Task: estimate the r2SCAN+rVV10 result for C2/m Ni3Sn4(001) on P-4m2 InGaP2(001) [zincblende (100)] (remark: this method failed a lab check: work of separation).
Answer: work per unit area to separate the interface into two free surfaces 1.21 J/m2

Q: What does r2SCAN+rVV10 give for a Ta2Se(001) [P4/nmm]/ScPd3(110) [Pm-3m] stack?
A: The work per unit area to separate the interface into two free surfaces is 1.45 J/m2, the smallest cross-interface atomic separation is 2.37 Å and the junction contact potential is -0.766 eV.

Q: What does r2SCAN+rVV10 give for P63/mmc MoTe2(0001) on Pnnm CaCl2(010)?
A: The work per unit area to separate the interface into two free surfaces is 0.175 J/m2, the smallest cross-interface atomic separation is 3.53 Å and the interface dipole potential is -0.498 eV.

Task: estimate the r2SCAN+rVV10 result for a FeSe2(101) [Pnnm]/CuGaSe2(101) [I-42d] stack.
Answer: work per unit area to separate the interface into two free surfaces 0.386 J/m2, smallest cross-interface atomic separation 2.31 Å and interface dipole potential -0.112 eV

Q: What does r2SCAN+rVV10 give for Fm-3m LiBr(100) on I4/mmm Ba2ZrO4(001)?
A: The work per unit area to separate the interface into two free surfaces is 0.457 J/m2, the smallest cross-interface atomic separation is 1.80 Å and the interface dipole potential is 1.04 eV.

Q: What does r2SCAN+rVV10 give for a BaGeO3(001) [P2_12_12_1]/TiO2(100) [P4_2/mnm] stack?
A: The work per unit area to separate the interface into two free surfaces is 1.07 J/m2, the smallest cross-interface atomic separation is 1.97 Å and the interface dipole potential is -3.21 eV.

Task: estimate the r2SCAN+rVV10 result for a TiS3(10-1) [P2_1/m]/CdTe(110) [F-43m] stack.
Answer: work per unit area to separate the interface into two free surfaces 0.322 J/m2, smallest cross-interface atomic separation 2.70 Å and interface dipole potential 0.0680 eV

Task: estimate the r2SCAN+rVV10 result for Pnma PbBr2(001) on P4mm BaTiO3(100).
Answer: work per unit area to separate the interface into two free surfaces 0.636 J/m2, smallest cross-interface atomic separation 2.48 Å and interface dipole potential 0.126 eV